{"formula": "c-silicon", "case": "point defect Co_i, defect conc. 1E20/cm3, q = +1, 2 unpaired e⁻, excl. free-carrier scattering", "xc": "HSE06 (partly with r2SCAN force constants) + T-matrix and Boltzmann transport", "remark": "the same calculation in r2SCAN missed its lab check on dopants that give free carriers; leaves out scattering by the defect's spin or reorientation", "mean defect scattering rate of 1 THz phonons [ns⁻¹]": 0.13, "mean defect scattering rate of 1.5 THz phonons [ns⁻¹]": 0.84, "mean defect scattering rate of 2 THz phonons [ns⁻¹]": 3.8, "mean defect scattering rate of 3 THz phonons [ns⁻¹]": 62, "mean defect scattering rate of 4 THz phonons [ns⁻¹]": 97, "mean defect scattering rate of 6 THz phonons [ns⁻¹]": 65}
{"formula": "polar orthorhombic (Pca21) ZrO2 with N on 1.56% of the anion sites and H on 1.56% of the anion sites", "case": "zero stress, Zr32O62NH supercell, lowest-energy unconstrained polarization switching path found for 32 formula units", "xc": "r2SCAN+rVV10", "volume per cation at the transition state [Å^3]": 33.97, "calculated E_gap (at the transition state) [eV]": 4.19}
{"formula": "uncovered (111) face of rhodium", "case": "band of the C-O stretch of CO bonded to three Rh (one mode per cell) at the reacting site after the step Ni(CO)4 → Ni(CO)3* + CO*, slab model with a cell area of 1.0 nm²", "xc": "r2SCAN+rVV10", "remark": "the product may have lower forms", "average length of the stretching bonds [Å]": 1.186, "interatomic force constant along the bond axis, from the Cartesian Hessian [eV/Å²]": 75.6}
{"formula": "non-polar orthorhombic (Pbcn) HfO2 with Al on 6.25% of the cation sites and Ta on 6.25% of the cation sites", "case": "clamped to the polar phase's (001) plane at 0% biaxial strain, in its own lowest orientation, one quasi-random Hf28Al2Ta2O64 cell", "xc": "DFT-PBEsol", "remark": "not checked against measurements", "energy difference from the polar Pca2_1 film, E − E_film(Pca2_1) [meV per formula unit]": 52.5}
{"formula": "the reaction HF* → F* + H* on Pt(111)", "xc": "rev-vdW-DF2", "fluorine-hydrogen distance in the activated complex (bond being broken) [Å]": 1.50, "ν_imag of the transition state (magnitude, slab frozen) [1/cm]": 433, "transition-state net Bader charge of the adsorbate [e]": -0.30, "ZPE(TS) − ZPE(reactant state) [eV]": -0.08}
{"formula": "a single Pd adatom on bare TiC(100)", "xc": "rev-vdW-DF2", "remark": "the same calculation in r2SCAN+rVV10 missed its lab check on barriers", "hopping barrier along the easiest diffusion direction [eV]": 0.244}
{"formula": "the aqueous cleavage of the W-O bond of WO2(OH)-OWO2OH (a cluster model of WO3) by F⁻", "case": "3 further explicit waters, etchant at 1 mol/L, a path on which the metal first binds the new group", "xc": "LC-ωPBE-D3(BJ)/SMD//B3LYP-D4", "remark": "this method missed its lab check; includes the metal's uptake of water; the metal may hold too few waters; forms with a further bridge, which can be much lower, were left out", "ΔG_RC relative to isolated reactants (T = 25 °C) [kJ mol⁻¹]": -43.6, "ΔG_TS1 relative to the sum of the isolated reactants (W–F bond making, T = 25 °C) [kJ mol⁻¹]": -34.8, "free energy at 25 °C of the intermediate with the bond unbroken and a new non-aqua ligand on the metal centre, relative to the isolated reactants [kJ mol⁻¹]": -72.2, "Gibbs energy ΔG of the post-reactive complex relative to the reactants at infinite separation (25 °C) [kJ mol⁻¹]": -46.6}
{"formula": "reaction Pt(CH3)3(Cp)* → Pt(CH2)(CH3)2(Cp)* + H* on Si-terminated PtSi(011) (axes b < a < c) precovered with 5.7 Cl per nm²", "case": "periodic surface cell of 1.58 square nanometres", "xc": "optB88-vdW//rev-vdW-DF2", "remark": "the same calculation in rev-vdW-DF2 missed its lab check on clean surfaces' barriers; the surface itself rearranges; the layer rearranges into a higher form than its reference, and a lower one may exist", "forward activation barrier from the adsorbed reactant [eV]": 2.66, "E_TS − E(gas-phase reactant) [eV]": 2.06}